First-principles data

formula, system, method, remark, result
hydroxylated α-cristobalite SiO2(101) with 4.9 single silanols per nm², "reaction O-Mo(NtBu)2(NMe2)* + H2O → O-Mo(NtBu)(NHtBu)(NMe2)(OH)* (addition across a double bond; following O-H* + Mo(NtBu)2(NMe2)2 → O-Mo(NtBu)2(NMe2)* + HNMe2; the grafted Mo is bonded to one O of the surface), 1.63 nm² surface cell", RPBE//r2SCAN+rVV10, not checked against measurements, activation energy from the adsorbed state 0.82 eV; ETS relative to separated reactants 0.58 eV
polar orthorhombic (Pca21) ZrO2, "(101) film at +1% biaxial strain, uniform polarization reversal with the polar and spacer layers swapping roles", r²SCAN, not checked against measurements, Psp (half the switching charge along c) 48.7 μC/cm2
"SiH2Cl2(ads) → SiHCl2(ads) + H(ads) on Si-terminated NbSi2(10-12), CH3O-precovered at 7.8 nm⁻²", surface cell area 1.53 nm², optB88-vdW//rev-vdW-DF2, "the same calculation in rev-vdW-DF2 missed its lab check on clean surfaces' barriers; the saddle has no imaginary mode on a rigid slab; the surface itself rearranges; the layer rearranges into a higher form than its reference, and a lower one may exist; it binds differently on the clean surface", "ΔEa,app (covered − clean), with gas-phase reference states 1.93 eV"
bare GaAs (110) substrate, "surface As atom (bonded to 3 Ga, and to Ti of the adsorbate; 0.3 Å below the adsorbate-free surface's top heavy atom) beside the adsorbed product of the step TiCl4 → TiCl3* + Cl*, θ = 0.74 nm⁻²", PBEsol ΔSCF on r2SCAN+rVV10 geometries, "its lab check passed, but had no case like this; its calibration, in a metal, may not carry over; the product may have lower forms", "As 3d5/2 binding energy (referenced to the vacuum level of the adsorbate-free surface, calibrated to one measured line) 45.96 eV"